Computed values

1. isolated system of one neutral silicon atom and one neutral strontium atom, lowest electronic state found, relative to the separate atoms: scalar-relativistic Hartree-Fock (remark: not checked against measurements) potential energy of interaction with the atoms 1.8 Å apart 7.339 eV, potential energy of interaction with the atoms 2 Å apart 4.196 eV, potential energy of interaction with the atoms 2.2 Å apart 1.818 eV, potential energy of interaction with the atoms 2.4 Å apart 0.116 eV, potential energy of interaction with the atoms 2.6 Å apart -0.804 eV
2. isolated system of one neutral arsenic atom and one neutral lead atom, lowest electronic state found, relative to the separate atoms: scalar-relativistic r2SCAN (remark: not checked against measurements; lacks spin-orbit coupling, which matters here) potential energy of interaction with the atoms 1.1 Å apart 144.2 eV, potential energy of interaction with the atoms 1.2 Å apart 91.74 eV, potential energy of interaction with the atoms 1.3 Å apart 58.85 eV, potential energy of interaction with the atoms 1.4 Å apart 37.71 eV, potential energy of interaction with the atoms 1.5 Å apart 23.83 eV, potential energy of interaction with the atoms 1.6 Å apart 14.60 eV
3. isolated system of one neutral phosphorus atom and one neutral niobium atom, lowest electronic state found, relative to the separate atoms: scalar-relativistic ωB97M-V (remark: not checked against measurements) potential energy of interaction with the atoms 1.8 Å apart -1.621 eV, potential energy of interaction with the atoms 2 Å apart -3.424 eV
4. isolated system of one neutral scandium atom and one neutral copper atom, lowest electronic state found, relative to the separate atoms: scalar-relativistic Hartree-Fock (remark: not checked against measurements) potential energy of interaction with the atoms 0.2 Å apart 11236.9 eV, potential energy of interaction with the atoms 0.25 Å apart 6844.1 eV, potential energy of interaction with the atoms 0.3 Å apart 4393.4 eV, potential energy of interaction with the atoms 0.35 Å apart 2974.7 eV, potential energy of interaction with the atoms 0.4 Å apart 2109.8 eV, potential energy of interaction with the atoms 0.45 Å apart 1541.9 eV
5. isolated system of one neutral chromium atom and one neutral rubidium atom, lowest electronic state found, relative to the separate atoms: scalar-relativistic LDA (remark: not checked against measurements) potential energy of interaction with the atoms 2 Å apart 1.655 eV, potential energy of interaction with the atoms 2.2 Å apart 0.469 eV, potential energy of interaction with the atoms 2.4 Å apart -0.197 eV, potential energy of interaction with the atoms 2.6 Å apart -0.597 eV, potential energy of interaction with the atoms 2.8 Å apart -0.826 eV
6. an isolated pair of neutral H and Na atoms, lowest electronic state found, relative to the separate atoms: scalar-relativistic ωB97M-V (remark: not checked against measurements) potential energy of interaction with the atoms 0.6 Å apart 20.69 eV, potential energy of interaction with the atoms 0.7 Å apart 13.96 eV, potential energy of interaction with the atoms 0.8 Å apart 9.531 eV, potential energy of interaction with the atoms 0.9 Å apart 6.286 eV, potential energy of interaction with the atoms 1 Å apart 3.830 eV, potential energy of interaction with the atoms 1.1 Å apart 1.986 eV
7. isolated system of one neutral lithium atom and one neutral calcium atom, lowest electronic state found, relative to the separate atoms: scalar-relativistic CCSD(T) (remark: not checked against measurements) potential energy of interaction with the atoms 1.3 Å apart 9.423 eV, potential energy of interaction with the atoms 1.4 Å apart 7.134 eV, potential energy of interaction with the atoms 1.5 Å apart 5.588 eV, potential energy of interaction with the atoms 1.6 Å apart 4.500 eV, potential energy of interaction with the atoms 1.8 Å apart 3.053 eV, potential energy of interaction with the atoms 2 Å apart 2.082 eV
8. isolated system of one neutral phosphorus atom and one neutral gold atom, lowest electronic state found, relative to the separate atoms: scalar-relativistic r2SCAN (remark: not checked against measurements) potential energy of interaction with the atoms 2 Å apart -2.520 eV
9. isolated system of one neutral potassium atom and one neutral iodine atom, lowest electronic state found, relative to the separate atoms: scalar-relativistic PBE0 (remark: not checked against measurements) potential energy of interaction with the atoms 1.2 Å apart 89.63 eV, potential energy of interaction with the atoms 1.3 Å apart 62.44 eV, potential energy of interaction with the atoms 1.4 Å apart 43.61 eV, potential energy of interaction with the atoms 1.5 Å apart 30.99 eV, potential energy of interaction with the atoms 1.6 Å apart 22.16 eV, potential energy of interaction with the atoms 1.8 Å apart 10.68 eV
10. isolated system of one neutral strontium atom and one neutral iodine atom, lowest electronic state found, relative to the separate atoms: scalar-relativistic ωB97M-V (remark: not checked against measurements) potential energy of interaction with the atoms 0.8 Å apart 615.2 eV, potential energy of interaction with the atoms 0.9 Å apart 391.9 eV, potential energy of interaction with the atoms 1 Å apart 261.8 eV, potential energy of interaction with the atoms 1.1 Å apart 180.6 eV, potential energy of interaction with the atoms 1.2 Å apart 126.5 eV, potential energy of interaction with the atoms 1.3 Å apart 89.32 eV
11. an isolated pair of neutral H and Ti atoms, lowest electronic state found, relative to the separate atoms: scalar-relativistic Hartree-Fock (remark: not checked against measurements) potential energy of interaction with the atoms 0.25 Å apart 375.1 eV, potential energy of interaction with the atoms 0.3 Å apart 258.6 eV, potential energy of interaction with the atoms 0.35 Å apart 181.9 eV, potential energy of interaction with the atoms 0.4 Å apart 130.0 eV, potential energy of interaction with the atoms 0.45 Å apart 94.52 eV, potential energy of interaction with the atoms 0.5 Å apart 69.86 eV
12. isolated system of one neutral strontium atom and one neutral xenon atom, lowest electronic state found, relative to the separate atoms: scalar-relativistic LDA (remark: not checked against measurements) potential energy of interaction with the atoms 1.4 Å apart 68.42 eV, potential energy of interaction with the atoms 1.5 Å apart 50.15 eV, potential energy of interaction with the atoms 1.6 Å apart 36.18 eV, potential energy of interaction with the atoms 1.8 Å apart 18.96 eV, potential energy of interaction with the atoms 2 Å apart 9.944 eV, potential energy of interaction with the atoms 2.2 Å apart 5.181 eV